Computed values

Q: What does revPBE give for Ba$_2$F$_2$BrCl in #99 (1 + 1 superlattice) (remark: doubtful)?
A: The hole mass (harmonic mean over directions) is 1.665 m_e.

Q: What does LDA give for Sn$_2$Ge$_2$SSe$_3$ in #6 (2 + 2 superlattice)?
A: The hole mass (harmonic mean over directions) is 0.352 m_e and the highest zone-centre vibration of the computed cell is 268.4 cm⁻¹.